Computed values

gas-phase reaction Si(CH3)2(N(CH3)2)2 + HOSiH2OSiH2OH → Si(CH3)2(N(CH3)2)(OSiH2OSiH2OH) + HN(CH3)2, second reactant: a molecular model of a pair of neighbouring silanols; surface modeled: silica
functional: PBE0-D3(BJ)//ωB97X-D3(BJ)
remark: not checked against measurements; a proton relay through the neighboring OH wasn't searched, and can be far lower; part of the path wasn't followed, so the barrier may be higher
activation enthalpy ΔH‡ at 298 K for the singlet pathway from isolated reactants: 21.3 kJ/mol

the gas-phase silylation InCp + SiH4 → In(SiH3) + CpH
functional: PBE0-D3(BJ)//ωB97X-D3(BJ)
remark: not checked against measurements
activation enthalpy ΔH‡ at 298 K for the singlet pathway from isolated reactants: 171.1 kJ/mol

the gas-phase protolysis HfF4 + HCl → HfClF3 + HF
functional: CCSD(T)//ωB97X-D3(BJ)
remark: the same calculation in ωB97M-V missed its lab check on activation energies; the saddle lies below the separated products; its basis overbinds saddles with such heavy atoms, so the barrier is probably too low
activation enthalpy ΔH‡ at 298 K for the singlet pathway from isolated reactants: 10.6 kJ/mol

gas-phase silylation Al(CH3CH(CH3)O)(CH3)2 + Si2H6 → Al(CH3CH(CH3)O)(SiH3)(CH3) + SiH3CH3
functional: PBE0-D3(BJ)//ωB97X-D3(BJ)
remark: not checked against measurements
activation enthalpy ΔH‡ at 298 K for the singlet pathway from isolated reactants: 121.0 kJ/mol